Calculated properties

When Tl4SrZn3F12 in Im-3m is calculated with r2SCAN, the average Bader charge of Tl is 0.88 e, the average Bader charge of Sr is 1.68 e, the average Bader charge of Zn is 1.51 e and the average Bader charge of F is -0.81 e.
When ZnIr8Y3 in R3m is calculated with r2SCAN, the average Bader charge of Y is 1.77 e, the average Bader charge of Ir is -0.73 e and the average Bader charge of Zn is 0.56 e.
We ran r2SCAN+U on VCrGdO6 in Cc and found that its average Bader charge of Gd is 2.29 e, its average Bader charge of Cr is 2.08 e, its average Bader charge of V is 2.39 e and its average Bader charge of O is -1.13 e.
When PtPu in Cmcm is calculated with r2SCAN, the average Bader charge of Pu is 1.39 e and the average Bader charge of Pt is -1.39 e.
When SnCaN2 in Pna21 is calculated with r2SCAN, the average Bader charge of Ca is 1.50 e, the average Bader charge of Sn is 1.95 e and the average Bader charge of N is -1.73 e.
We ran r2SCAN on FeMn in P4/nmm and found that its average Bader charge of Mn is 0.10 e and its average Bader charge of Fe is -0.10 e.
When Au2SrGe2 in I4/mmm is calculated with r2SCAN, the average Bader charge of Sr is 1.44 e, the average Bader charge of Au is -0.68 e and the average Bader charge of Ge is -0.04 e.
We ran r2SCAN on Ba2Ag2Au15 in R-3m and found that its average Bader charge of Ba is 1.41 e, its average Bader charge of Ag is 0.20 e and its average Bader charge of Au is -0.21 e.
When Cs3TlFe2Cl8 in C2 is calculated with r2SCAN+U+rVV10, the average Bader charge of Cs is 0.88 e, the average Bader charge of Tl is 0.73 e, the average Bader charge of Fe is 1.31 e and the average Bader charge of Cl is -0.75 e.
When Ga4Co2Sc3 in C2/m is calculated with r2SCAN, the average Bader charge of Sc is 1.55 e, the average Bader charge of Co is -0.70 e and the average Bader charge of Ga is -0.81 e.
We ran r2SCAN on BaSr2Si3O9 in P-1 and found that its average Bader charge of Ba is 1.65 e, its average Bader charge of Sr is 1.67 e, its average Bader charge of Si is 3.30 e and its average Bader charge of O is -1.65 e.
We ran r2SCAN+rVV10 on MgGeSe3 in P21/m and found that its average Bader charge of Mg is 1.67 e, its average Bader charge of Ge is 1.04 e and its average Bader charge of Se is -0.90 e.
We ran r2SCAN on Cs2Li2PuO6 in R-3m and found that its average Bader charge of Cs is 0.86 e, its average Bader charge of Li is 0.90 e, its average Bader charge of Pu is 2.83 e and its average Bader charge of O is -1.06 e.
We ran r2SCAN on CeLiKO3 in P21/m and found that its average Bader charge of K is 0.85 e, its average Bader charge of Li is 0.87 e, its average Bader charge of Ce is 2.28 e and its average Bader charge of O is -1.33 e.
When Rh2Se in Cmcm is calculated with r2SCAN+rVV10, the average Bader charge of Rh is 0.05 e and the average Bader charge of Se is -0.09 e.
We ran r2SCAN+U on PuKRb2F6 in P21/c and found that its average Bader charge of Rb is 0.91 e, its average Bader charge of K is 0.89 e, its average Bader charge of Pu is 2.27 e and its average Bader charge of F is -0.83 e.
We ran r2SCAN on GaMgF5 in C2221 and found that its average Bader charge of Mg is 1.80 e, its average Bader charge of Ga is 2.22 e and its average Bader charge of F is -0.80 e.
We ran r2SCAN+rVV10 on AuBiS2 in P2/c and found that its average Bader charge of Bi is 1.36 e, its average Bader charge of Au is 0.15 e and its average Bader charge of S is -0.75 e.
We ran r2SCAN on V2CrAl in P4/mmm and found that its average Bader charge of V is 0.33 e, its average Bader charge of Cr is -0.46 e and its average Bader charge of Al is -0.21 e.
When Zn2CuY2 in Immm is calculated with r2SCAN, the average Bader charge of Y is 1.48 e, the average Bader charge of Cu is -1.01 e and the average Bader charge of Zn is -0.98 e.
We ran r2SCAN on Tc3Ta5 in P4/mmm and found that its average Bader charge of Ta is 0.64 e and its average Bader charge of Tc is -1.07 e.
We ran r2SCAN on CdSnP14 in Pnma and found that its average Bader charge of Cd is 0.69 e, its average Bader charge of Sn is 0.81 e and its average Bader charge of P is -0.11 e.
We ran r2SCAN on InPd6V in P4/mmm and found that its average Bader charge of V is 1.30 e, its average Bader charge of Pd is -0.35 e and its average Bader charge of In is 0.82 e.
We ran r2SCAN+U on TaMn2Sr3O9 in P-3m1 and found that its average Bader charge of Sr is 1.63 e, its average Bader charge of Mn is 1.94 e, its average Bader charge of Ta is 2.96 e and its average Bader charge of O is -1.30 e.